Calculated properties

With DFT (PBEsol), we obtain for Hf$_{5}$C$_{4}$N (R-3m) (+2.4% biaxial strain in the (0001) plane) (remark: doubtful: two programs disagree under PBEsol) a total energy per atom referenced to zero strain of 23.43 meV per atom.
Calculations on Ga$_{2}$Al$_{2}$N$_{3}$P (Cm) (+3.6% uniaxial strain along [010]) with DFT (PBE) yield a total energy per atom referenced to zero strain of 10.44 meV per atom and an axial stress under uniaxial loading (tensile positive) of 6.939 GPa.
Calculations on M'-type YTaO$_{4}$ (-2.4% biaxial strain in the (001) plane) with PET-MAD-S 1.6+D3(BJ) (machine-learned potential) yield a total energy per atom referenced to zero strain of 13.45 meV per atom and a mean in-plane normal stress in the tension-positive convention of -7.773 GPa.
With DFT-LDA, we obtain for Ti$_{2}$N$_{2}$O (Cmc2$_{1}$) (+1.5% uniaxial strain along [100], other dimensions held) a total energy per atom referenced to zero strain of 2.100 meV per atom and an axial stress under uniaxial loading (tensile positive) of 2.859 GPa.
Calculations on Ga2AlP3 (P3m1) (+1.2% biaxial strain in the (0001) plane) with GFN1-xTB (tight binding) yield a total energy per atom referenced to zero strain of 2.854 meV per atom and a mean in-plane normal stress in the tension-positive convention of 1.716 GPa.
Calculations on WMo$_{3}$Se$_{8}$ (Pmm2) (+1.5% uniaxial strain along [100]) with GFN1-xTB (tight binding) (remark: doubtful: it relaxed to a cell whose proportions differ from the given one's by over 8%) yield a total energy per atom referenced to zero strain of 1.749 meV per atom and an axial stress under uniaxial loading (tensile positive) of 1.890 GPa.
Calculations on CaZn$_{2}$P$_{2}$ (P-3m1) (+2% biaxial strain in the (0001) plane) with PET-MAD-S 1.6 (machine-learned potential) yield a total energy per atom referenced to zero strain of 7.367 meV per atom and a mean in-plane normal stress in the tension-positive convention of 2.986 GPa.
Calculations on In$_{4}$Se$_{3}$S (P3m1) (+2% biaxial strain in the (0001) plane) with PBE+D3(BJ) yield a total energy per atom referenced to zero strain of 5.196 meV per atom and a mean in-plane normal stress in the tension-positive convention of 1.405 GPa.
With DFT (PBE), we obtain for α-cristobalite SiO2 (P41212) (+2.25% shear strain between [110] and [001]) a total energy per atom referenced to zero strain of 1.458 meV per atom and a shear stress τ of 1.504 GPa.
With PET-MAD-S 1.6 (machine-learned potential), we obtain for YBCO (YBa2Cu3O7) (+1% uniaxial strain along [100]) a total energy per atom referenced to zero strain of 0.783 meV per atom and an axial stress under uniaxial loading (tensile positive) of 1.839 GPa.
With MACE-MPA-0+D3(BJ) (machine-learned potential), we obtain for Sr2TiMnO6 (Fm-3m) (+5.4% shear strain between [001] and [110]) a total energy per atom referenced to zero strain of 10.55 meV per atom and a shear stress τ of 5.448 GPa.
With PET-OMat-S (machine-learned potential), we obtain for spinel HgCr$_{2}$S$_{4}$ (-2% uniaxial strain along [001]) a total energy per atom referenced to zero strain of 1.372 meV per atom and an axial stress under uniaxial loading (tensile positive) of -1.219 GPa.
With BLYP, we obtain for FeIr$_{3}$Sn$_{4}$ (R3) (+2.4% biaxial strain in the (0001) plane) (remark: not the ground state; doubtful: it includes the strain energy of another functional's geometry) a total energy per atom referenced to zero strain of -15.29 meV per atom.
Calculations on SnSi5Ge6 (C2) (+3% uniaxial strain along [010]) with DFT (PBE) yield a total energy per atom referenced to zero strain of 6.364 meV per atom and an axial stress under uniaxial loading (tensile positive) of 2.968 GPa.
With DFT (PBE), we obtain for GeSi$_{3}$O$_{8}$ (Immm) (+0.75% biaxial strain in the (001) plane) a total energy per atom referenced to zero strain of 2.190 meV per atom and a mean in-plane normal stress in the tension-positive convention of 5.388 GPa.
With DFT (PBEsol), we obtain for Sn$_{5}$Se$_{2}$Te$_{3}$ (R-3m) (+2.4% uniaxial strain along [0001], other dimensions held) a total energy per atom referenced to zero strain of 3.418 meV per atom and an axial stress under uniaxial loading (tensile positive) of 1.555 GPa.
Calculations on rutile WO2 (P42/mnm) (-1.2% biaxial strain in the (001) plane) with DFT (PBEsol) yield a total energy per atom referenced to zero strain of 7.212 meV per atom and a mean in-plane normal stress in the tension-positive convention of -8.462 GPa.
With DFT (PBEsol), we obtain for GaAlN$_{2}$ (P3m1) (+3% uniaxial strain along [0001]) a total energy per atom referenced to zero strain of 10.39 meV per atom and an axial stress under uniaxial loading (tensile positive) of 10.37 GPa.
With GFN1-xTB (tight binding), we obtain for beta-Si$_{3}$N$_{4}$ (+1% uniaxial strain along [0001]) a total energy per atom referenced to zero strain of 1.128 meV per atom and an axial stress under uniaxial loading (tensile positive) of 3.182 GPa.
Calculations on WNi (P4/mmm) (+1.6% biaxial strain in the (001) plane) with CHGNet 0.3.0 (machine-learned potential) yield a total energy per atom referenced to zero strain of 4.542 meV per atom and a mean in-plane normal stress in the tension-positive convention of 3.363 GPa.
Calculations on Bi$_{6}$Te$_{5}$Se (P3m1) (+1% uniaxial strain along [1-100]) with DFT-LDA yield a total energy per atom referenced to zero strain of 0.555 meV per atom and an axial stress under uniaxial loading (tensile positive) of 0.553 GPa.
With MACE-MPA-0 (machine-learned potential), we obtain for AgNi$_{2}$Al (P3m1) (-3.6% biaxial strain in the (10-10) plane) a total energy per atom referenced to zero strain of 24.38 meV per atom and a mean in-plane normal stress in the tension-positive convention of -8.196 GPa.
Calculations on Pt$_{5}$Ni$_{3}$ (Cmm2) (+1% biaxial strain in the (100) plane) with MEAM (force field) yield a total energy per atom referenced to zero strain of 2.795 meV per atom and a mean in-plane normal stress in the tension-positive convention of 3.264 GPa.
Calculations on Mg$_{3}$CdTe$_{4}$ (P-43m) (+2.25% shear strain between [001] and [110]) with PET-OMat-S (machine-learned potential) yield a total energy per atom referenced to zero strain of 0.870 meV per atom and a shear stress τ of 0.362 GPa.
Calculations on Ge3Si5 (Amm2) (+2% biaxial strain in the (100) plane, other dimensions held) with Tersoff (force field) yield a total energy per atom referenced to zero strain of 10.96 meV per atom and a mean in-plane normal stress in the tension-positive convention of 4.009 GPa.
Calculations on SnSiO$_{4}$ (C2) (+2% uniaxial strain along [100]) with PET-OMat-S (machine-learned potential) yield a total energy per atom referenced to zero strain of 0.785 meV per atom and an axial stress under uniaxial loading (tensile positive) of 0.684 GPa.
Calculations on TaSi$_{5}$C$_{6}$ (P3m1) (-0.8% biaxial strain in the (11-20) plane) with PET-OMat-S (machine-learned potential) yield a total energy per atom referenced to zero strain of 2.229 meV per atom and a mean in-plane normal stress in the tension-positive convention of -4.012 GPa.
With r2SCAN meta-GGA, we obtain for wurtzite CdSe (P6$_{3}$mc) (+1.6% biaxial strain in the (11-20) plane) a total energy per atom referenced to zero strain of 3.270 meV per atom and a mean in-plane normal stress in the tension-positive convention of 1.147 GPa.
Calculations on pyrite-type CdS$_{2}$ (+1% uniaxial strain along [111]) with DFT (PBEsol) yield a total energy per atom referenced to zero strain of 0.415 meV per atom and an axial stress under uniaxial loading (tensile positive) of 0.695 GPa.
Calculations on Hf$_{4}$Sn$_{2}$SiGeO$_{16}$ (P-4m2) (-1.6% uniaxial strain along [110]) with SevenNet-l3i5 (machine-learned potential) yield a total energy per atom referenced to zero strain of 1.163 meV per atom and an axial stress under uniaxial loading (tensile positive) of -1.843 GPa.
With DFT (PBE), we obtain for Hf3ZrO8 (Amm2) (+2.25% shear strain between [010] and [100]) a total energy per atom referenced to zero strain of 2.986 meV per atom and a shear stress τ of 3.749 GPa.
With DFT (PBE), we obtain for MgAgP (Pnma) (+1.5% biaxial strain in the (001) plane) a total energy per atom referenced to zero strain of 2.169 meV per atom and a mean in-plane normal stress in the tension-positive convention of 1.293 GPa.